crystal & space group & case & theory & remark & result \\
\hline
SnSi3C2Ge2 & P3m1 & neutral Ge-on-Si antisite (site 1 of 6), 48-atom cell & rMS-RPBEl & - & electronic DOS in a window of about ±0.4 eV centered on the Fermi energy 0.107 states/eV per atom \\
Y2AgGe2 & P4/mbm & neutral Ge-on-Ag antisite, 30-atom cell & HSE06 & - & electronic DOS in a window of about ±0.4 eV centered on the Fermi energy 0.316 states/eV per atom \\
barium ruthenium platinum oxide BaRuPtO$_{6}$ & P312 & neutral copper interstitial, 27-atom host supercell & HSE06 & doubtful: the run may have ended in a false, metastable or unconverged electronic or spin state & electronic DOS in a window of about ±0.4 eV centered on the Fermi energy 0.090 states/eV per atom; spin polarization around the Fermi energy 90.22 % \\
Mg2NiIn8 & P4/mmm & - & PBEsol & - & electronic DOS in a window of about ±0.4 eV centered on the Fermi energy 0.416 states/eV per atom \\